r²SCAN gives the Co_Ti defect in 1T-titanium diselenide in P-3m1 (1 in 9) a mean density of states in a window of roughly ±0.4 eV centred on E_F of 0.239 states/eV per atom.

HSE06 gives the Pb_Mo defect in Zr2MoRh in P4/mmm (1 in 8) a mean density of states in a window of roughly ±0.4 eV centred on E_F of 0.622 states/eV per atom.